mBEEF gives NiCo<sub>6</sub>Al (P4/mmm) a net magnetic moment μ of 1.35 μB per atom.